Calculated properties

low-density amorphous SiO2, one Kr atom by r²SCAN+rVV10 (remark: not checked against measurements; the glass is a bond-switching model) → dissolution energy at the most favourable site (referenced to the free gas, negative for binding, 5-cell median) -0.28 eV, dissolution energy at the most favorable site including zero-point energy (referenced to the free gas, negative for binding, median across 5 cells) -0.27 eV
amorphous Si4O5N2, one Ne atom by r²SCAN on r²SCAN+rVV10 geometries (remark: not checked against measurements; a learned potential made the glass) → dissolution energy at the most favourable site (referenced to the free gas, negative for binding, 5-cell median) -0.05 eV
B/P co-doped amorphous silica (3 B and 2 P per 14 Si, Si28B6P4O75 supercell), one CH4 molecule by r²SCAN+rVV10 (remark: not checked against measurements; the glass is a bond-switching model) → dissolution energy at the most favourable site (referenced to the free gas, negative for binding, 5-cell median) -0.29 eV, dissolution energy at the most favorable site including zero-point energy (referenced to the free gas, negative for binding, median across 5 cells) -0.24 eV
amorphous Si36N22C28H54 (SiCN:H, [H] = 39 at.%), one He atom by PBE0-D3(BJ) on r²SCAN+rVV10 geometries (remark: not checked against measurements; the glass is a bond-switching model) → dissolution energy at the most favourable site (referenced to the free gas, negative for binding, 5-cell median) -0.04 eV
hydrogenated amorphous carbon (a-C:H) with 36% H (modelled as C96H54), one Cl2 molecule by r²SCAN on r²SCAN+rVV10 geometries (remark: not checked against measurements; the glass is a bond-switching model; for the intact gas, which may also react with the glass) → dissolution energy at the most favourable site (referenced to the free gas, negative for binding, 5-cell median) 2.14 eV
methylated silica glass (SiCOH) with equal numbers of methyl groups and Si atoms (simulation cell Si22C22O33H66), one N2 molecule by rev-vdW-DF2 on r²SCAN+rVV10 geometries (remark: not checked against measurements; the glass is a bond-switching model) → dissolution energy at the most favourable site (referenced to the free gas, negative for binding, 5-cell median) -0.18 eV
organosilicate glass (SiCOH) with 25% of its bridges as Si-CH2-Si (Si32C16O48H32 model), one NO molecule by PBE0-D3(BJ) on r²SCAN+rVV10 geometries (remark: not checked against measurements; the glass is a bond-switching model; the search can miss sites where the gas takes an electron or reacts; in some cells a lower site may be missing) → dissolution energy at the most favourable site (referenced to the free gas, negative for binding, 5-cell median) -0.28 eV
Nb2O5 in non-crystalline form, one Ar atom by rev-vdW-DF2 on r²SCAN+rVV10 geometries (remark: not checked against measurements; a learned potential made the glass) → dissolution energy at the most favourable site (referenced to the free gas, negative for binding, 5-cell median) 0.18 eV
silicon oxycarbide (amorphous, 9 at% C, 0 at% H, model formula Si42C10O64), one NH3 molecule by r²SCAN on r²SCAN+rVV10 geometries (remark: not checked against measurements; the glass is a bond-switching model; for the intact gas, which may also react with the glass) → dissolution energy at the most favourable site (referenced to the free gas, negative for binding, 5-cell median) -0.86 eV
porous OSG low-k dielectric (SiCOH) with Si:CH3 = 3:2 (represented by Si27C18O45H54), one N2 molecule by rev-vdW-DF2 on r²SCAN+rVV10 geometries (remark: not checked against measurements; the glass is a bond-switching model) → dissolution energy at the most favourable site (referenced to the free gas, negative for binding, 5-cell median) -0.20 eV
amorphous SiO_x (x = 1.75) in a supercell of composition Si40O70, one H2O molecule by rev-vdW-DF2 on r²SCAN+rVV10 geometries (remark: not checked against measurements; the glass is a bond-switching model) → dissolution energy at the most favourable site (referenced to the free gas, negative for binding, 5-cell median) -0.51 eV
non-crystalline SiO2 with 1 mol of OH per 6 mol of Si (simulation cell Si36O75H6), one H2O molecule by r²SCAN+rVV10 (remark: not checked against measurements; the glass is a bond-switching model) → dissolution energy at the most favourable site (referenced to the free gas, negative for binding, 5-cell median) -0.79 eV, dissolution energy at the most favorable site including zero-point energy (referenced to the free gas, negative for binding, median across 5 cells) -0.67 eV